Relaxed structures from a DFT study of CF2 adsorbed on GaN(0001), with three Cl for every four top Ga atoms

They can include metastable forms and reference structures, such as a clean host or a free molecule. Learned potentials proposed many of the starting structures, and made any amorphous part.

A slab (CCl9F2Ga48H9N48), relaxed in r2SCAN+rVV10 with the first 57 atoms held:
117
Lattice="11.0056 0 0 -5.5028 9.5311 0 0 0 29" pbc="T T F"
H 1.829 0.009 5
H -0.906 1.589 5
H 1.829 3.167 5
H 7.332 3.187 5
H 4.597 4.766 5
H 7.332 6.345 5
H 1.829 6.364 5
H -0.906 7.943 5
H 1.829 9.522 5
N 7.339 0.003 6.02
N 4.586 1.589 5.954
N 10.085 1.589 6.02
N 1.836 3.18 6.02
N 7.339 3.174 6.02
N -0.917 4.766 5.954
N 4.582 4.766 6.02
N -3.667 6.357 6.02
N 1.836 6.351 6.02
N -0.921 7.943 6.02
N 4.586 7.943 5.954
N -3.667 9.528 6.02
Ga 3.708 0.068 6.603
Ga 0.917 1.589 6.639
Ga 6.341 1.589 6.603
Ga 3.708 3.109 6.603
Ga -1.795 3.245 6.603
Ga 0.838 4.766 6.603
Ga 6.42 4.766 6.639
Ga -1.795 6.286 6.603
Ga 3.708 6.422 6.603
Ga 0.917 7.943 6.639
Ga 6.341 7.943 6.603
Ga 3.708 9.463 6.603
N 3.668 0 8.56
N 9.171 0 8.56
N 0.917 1.589 8.56
N 6.42 1.589 8.56
N -1.834 3.177 8.56
N 3.668 3.177 8.56
N 0.917 4.766 8.56
N 6.42 4.766 8.56
N -1.834 6.354 8.56
N 3.668 6.354 8.56
N -4.586 7.943 8.56
N 0.917 7.943 8.56
Ga 1.834 0 9.198
Ga 7.337 0 9.198
Ga -0.917 1.589 9.198
Ga 4.586 1.589 9.198
Ga 1.834 3.177 9.198
Ga 7.337 3.177 9.198
Ga -0.917 4.766 9.198
Ga 4.586 4.766 9.198
Ga -3.668 6.354 9.198
Ga 1.834 6.354 9.198
Ga -0.917 7.943 9.198
Ga 4.586 7.943 9.198
N 1.846 0.031 11.126
N 10.076 1.588 11.139
N 4.567 4.749 11.136
N 7.331 6.34 11.134
N 1.831 6.37 11.14
N -0.946 7.926 11.143
N 4.6 7.932 11.124
N 1.835 9.524 11.143
N 4.616 1.583 11.153
N 1.828 3.184 11.153
N 7.343 3.188 11.152
N -0.907 4.772 11.153
Ga -4.56 7.959 11.738
Ga 3.678 0.005 11.795
Ga 0.898 1.595 11.784
Ga 6.455 1.59 11.817
Ga 3.668 3.149 11.795
Ga -1.824 3.191 11.808
Ga 0.922 4.788 11.806
Ga 6.394 4.766 11.79
Ga -1.857 6.331 11.823
Ga 3.673 6.352 11.768
Ga 0.884 7.949 11.774
Ga 3.679 9.508 11.771
N -4.527 7.992 13.644
N 3.684 0.012 13.733
N 0.874 1.611 13.728
N 6.342 4.763 13.724
N 3.682 6.355 13.708
N 0.84 7.958 13.705
N 3.708 9.464 13.709
N 6.513 1.58 13.788
N 3.656 3.107 13.754
N -1.805 3.199 13.751
N 0.951 4.83 13.773
N -1.903 6.305 13.791
Ga 1.813 3.189 14.316
Ga 1.869 6.452 14.348
Ga 4.669 7.893 14.347
Ga 1.849 0.039 14.363
Ga 4.643 1.552 14.432
Ga 10.044 1.564 14.377
Ga 7.363 3.227 14.409
Ga 4.524 4.736 14.403
Ga 7.24 6.352 14.399
Ga -0.985 7.927 14.401
Ga 1.888 9.466 14.385
Ga -0.921 4.77 14.503
Cl 5.825 7.033 16.23
Cl 2.391 7.984 16.187
Cl 9.309 1.334 16.436
Cl 7.564 4.171 16.394
C -0.143 4.723 16.423
Cl 1.838 0.351 16.506
Cl 5.16 1.427 16.532
Cl 0.925 3.146 16.547
Cl 3.795 4.622 16.456
F 0.813 5.694 16.539
Cl -1.282 7.659 16.528
F -0.823 4.724 17.544

A slab (CCl9F2Ga48H9N48), relaxed in r2SCAN+rVV10 with the first 57 atoms held:
117
Lattice="11.0056 0 0 -5.5028 9.5311 0 0 0 29" pbc="T T F"
H 1.829 0.009 5
H -0.906 1.589 5
H 1.829 3.167 5
H 7.332 3.187 5
H 4.597 4.766 5
H 7.332 6.345 5
H 1.829 6.364 5
H -0.906 7.943 5
H 1.829 9.522 5
N 7.339 0.003 6.02
N 4.586 1.589 5.954
N 10.085 1.589 6.02
N 1.836 3.18 6.02
N 7.339 3.174 6.02
N -0.917 4.766 5.954
N 4.582 4.766 6.02
N -3.667 6.357 6.02
N 1.836 6.351 6.02
N -0.921 7.943 6.02
N 4.586 7.943 5.954
N -3.667 9.528 6.02
Ga 3.708 0.068 6.603
Ga 0.917 1.589 6.639
Ga 6.341 1.589 6.603
Ga 3.708 3.109 6.603
Ga -1.795 3.245 6.603
Ga 0.838 4.766 6.603
Ga 6.42 4.766 6.639
Ga -1.795 6.286 6.603
Ga 3.708 6.422 6.603
Ga 0.917 7.943 6.639
Ga 6.341 7.943 6.603
Ga 3.708 9.463 6.603
N 3.668 0 8.56
N 9.171 0 8.56
N 0.917 1.589 8.56
N 6.42 1.589 8.56
N -1.834 3.177 8.56
N 3.668 3.177 8.56
N 0.917 4.766 8.56
N 6.42 4.766 8.56
N -1.834 6.354 8.56
N 3.668 6.354 8.56
N -4.586 7.943 8.56
N 0.917 7.943 8.56
Ga 1.834 0 9.198
Ga 7.337 0 9.198
Ga -0.917 1.589 9.198
Ga 4.586 1.589 9.198
Ga 1.834 3.177 9.198
Ga 7.337 3.177 9.198
Ga -0.917 4.766 9.198
Ga 4.586 4.766 9.198
Ga -3.668 6.354 9.198
Ga 1.834 6.354 9.198
Ga -0.917 7.943 9.198
Ga 4.586 7.943 9.198
N 1.831 0.014 11.132
N 7.339 0.003 11.135
N 4.59 1.596 11.132
N 7.362 3.199 11.14
N 4.585 4.744 11.15
N -0.913 4.76 11.139
N 1.847 6.351 11.136
N 7.32 6.353 11.141
N -0.913 7.94 11.127
N 10.079 1.576 11.16
N 1.82 3.18 11.152
N 4.582 7.94 11.153
Ga 3.668 0.008 11.745
Ga 6.434 1.612 11.745
Ga -1.84 6.344 11.742
Ga 0.905 1.591 11.816
Ga -1.812 3.178 11.829
Ga 3.651 3.161 11.81
Ga 0.911 4.78 11.809
Ga 6.412 4.757 11.804
Ga 3.681 6.338 11.807
Ga 0.931 7.938 11.753
Ga -4.587 7.961 11.78
Ga 3.659 9.516 11.827
N 3.682 0.002 13.683
N 6.451 1.645 13.664
N 3.693 6.311 13.744
N -1.85 6.371 13.672
N 0.921 7.935 13.689
N -4.576 7.98 13.724
N 0.898 1.578 13.751
N 3.642 3.115 13.769
N -1.786 3.189 13.791
N 0.902 4.808 13.752
N 6.417 4.767 13.765
N 3.617 9.485 13.802
Ga -0.906 7.949 14.201
Ga 7.259 0.018 14.347
Ga 4.64 1.549 14.343
Ga 7.32 6.379 14.262
Ga 1.851 0.025 14.402
Ga 1.792 3.18 14.423
Ga 7.37 3.189 14.413
Ga 4.573 4.719 14.45
Ga 1.865 6.365 14.398
Ga 4.594 7.904 14.445
Ga 10.084 1.556 14.474
Ga -0.917 4.796 14.465
Cl 5.715 0.29 16.15
F -0.814 7.029 16.186
C -1.329 5.688 16.319
Cl 2.384 0.103 16.498
Cl 7.568 3.011 16.549
Cl 1.273 3.423 16.503
Cl 4.535 4.114 16.523
Cl 2.001 6.84 16.503
Cl 5.157 7.395 16.484
Cl 10.032 1.043 16.561
Cl -3.149 6.138 16.552
F -0.919 5.281 17.482

A slab (Cl9Ga48H9N48), relaxed in r2SCAN+rVV10 with the first 57 atoms held:
114
Lattice="11.0056 0 0 -5.5028 9.5311 0 0 0 29" pbc="T T F"
H 1.829 0.009 5
H -0.906 1.589 5
H 1.829 3.167 5
H 7.332 3.187 5
H 4.597 4.766 5
H 7.332 6.345 5
H 1.829 6.364 5
H -0.906 7.943 5
H 1.829 9.522 5
N 7.339 0.003 6.02
N 4.586 1.589 5.954
N 10.085 1.589 6.02
N 1.836 3.18 6.02
N 7.339 3.174 6.02
N -0.917 4.766 5.954
N 4.582 4.766 6.02
N -3.667 6.357 6.02
N 1.836 6.351 6.02
N -0.921 7.943 6.02
N 4.586 7.943 5.954
N -3.667 9.528 6.02
Ga 3.708 0.068 6.603
Ga 0.917 1.589 6.639
Ga 6.341 1.589 6.603
Ga 3.708 3.109 6.603
Ga -1.795 3.245 6.603
Ga 0.838 4.766 6.603
Ga 6.42 4.766 6.639
Ga -1.795 6.286 6.603
Ga 3.708 6.422 6.603
Ga 0.917 7.943 6.639
Ga 6.341 7.943 6.603
Ga 3.708 9.463 6.603
N 3.668 0 8.56
N 9.171 0 8.56
N 0.917 1.589 8.56
N 6.42 1.589 8.56
N -1.834 3.177 8.56
N 3.668 3.177 8.56
N 0.917 4.766 8.56
N 6.42 4.766 8.56
N -1.834 6.354 8.56
N 3.668 6.354 8.56
N -4.586 7.943 8.56
N 0.917 7.943 8.56
Ga 1.834 0 9.198
Ga 7.337 0 9.198
Ga -0.917 1.589 9.198
Ga 4.586 1.589 9.198
Ga 1.834 3.177 9.198
Ga 7.337 3.177 9.198
Ga -0.917 4.766 9.198
Ga 4.586 4.766 9.198
Ga -3.668 6.354 9.198
Ga 1.834 6.354 9.198
Ga -0.917 7.943 9.198
Ga 4.586 7.943 9.198
N 1.836 0.036 11.148
N 7.349 0.001 11.142
N 4.613 1.569 11.149
N 10.086 1.579 11.145
N 1.823 3.185 11.142
N 7.33 3.188 11.144
N 4.563 4.747 11.129
N -0.907 4.766 11.147
N 7.332 6.339 11.142
N 1.828 6.387 11.129
N -0.946 7.929 11.148
N 4.615 7.931 11.131
Ga 3.668 6.354 11.748
Ga 3.668 0 11.812
Ga 0.903 1.615 11.824
Ga 6.449 1.588 11.818
Ga 3.66 3.139 11.773
Ga -1.835 3.177 11.774
Ga 0.934 4.795 11.781
Ga 6.385 4.765 11.786
Ga -1.85 6.328 11.818
Ga -4.549 7.954 11.774
Ga 0.888 7.969 11.781
Ga 3.686 9.501 11.78
N 3.642 3.09 13.702
N 9.17 3.176 13.703
N 6.311 4.754 13.729
N 0.96 4.864 13.726
N 3.667 6.353 13.679
N -4.497 7.963 13.704
N 0.854 8.01 13.708
N 3.732 9.444 13.726
N 3.667 -0.001 13.764
N 6.502 1.586 13.787
N 0.877 1.662 13.792
N -1.879 6.283 13.788
Ga 4.47 4.724 14.335
Ga 1.855 6.472 14.338
Ga 4.677 7.864 14.333
Ga 1.836 0.055 14.408
Ga 4.632 1.558 14.404
Ga 10.032 1.58 14.392
Ga 7.356 3.228 14.392
Ga 1.819 3.265 14.445
Ga -0.883 4.721 14.39
Ga 7.269 6.297 14.446
Ga -0.968 7.917 14.408
Ga 1.917 9.502 14.446
Cl 8.793 1.263 16.294
Cl -0.004 3.813 16.296
Cl 3.239 4.409 16.257
Cl 7.695 4.449 16.297
Cl 5.553 6.955 16.257
Cl 2.197 7.679 16.263
Cl 1.637 0.462 16.533
Cl 5.079 1.519 16.53
Cl -1.235 7.548 16.532
